Calculated properties

FeCoO4 (space group No. 10)
functional: HSE06 hybrid DFT
largest local magnetic moment (spin contribution): 2.893 μB

HfZrCN (space group No. 123), (110) face, d_slab = 9.2 Å
functional: SevenNet-0 (machine-learned potential)
γ_surf: 1.36 J/m²

HfZrSi2 (space group P21/m), (100) surface, 5.3 Å film
functional: vdW-DF
density of electronic states g(E) within roughly 0.2 eV on either side of the Fermi level: 0.617 states/eV per atom

HfTi2Si3C6 (space group No. 157)
functional: PW91
remark: doubtful: it includes the strain energy of another functional's geometry
E_mix (ref. HfSiC2 and TiSiC2, both P3m1): -7.045 meV atom⁻¹

InAl2N2As (space group No. 156)
functional: DFT (PBE)
remark: doubtful: it includes the strain energy of another functional's geometry
formation energy: -0.30 eV/atom

NaLiTa2O6 (space group R32)
functional: mBJ
calculated electronic band gap: 4.36 eV

Mg3Al4 (space group C2/m), Zn substituting for Al (next to 6 Al and 6 Mg), 3.12% Zn
functional: DFT-LDA
remark: doubtful: the cells may differ in a second way, such as a distortion that only some of them made, so their differences needn't come from the stated change
density of electronic states g(E) within roughly 0.4 eV on either side of the Fermi level: 0.405 states/eV per atom

Ag (space group Fm-3m), (110) surface, 8.6 Å film
functional: DFT (PBE)
WF: 4.15 eV
experimental value: work function = 4.52 eV (single crystal, (110) face, photoelectric)

Si2N2O (space group Cmc21), C substituting for N, 1 in 12
functional: mBJ
remark: doubtful
calculated largest Eg near the Fermi energy: 3.750 eV

Ni2GaAs (space group No. 31), (100) face, d_slab = 10.4 Å
functional: r2SCAN meta-GGA
γ_surf: 1.39 J/m²

BaSrSi12 (space group No. 38)
functional: DFT (PBE)
remark: doubtful: it includes the strain energy of another functional's geometry
formation energy: -0.09 eV/atom

ditantalum silicide (Ta2Si) (space group No. 140), As at the Si position (As_Si), substitution level 1/8
functional: r²SCAN+rVV10
density of electronic states g(E) within roughly 0.4 eV on either side of the Fermi level: 0.548 states/eV per atom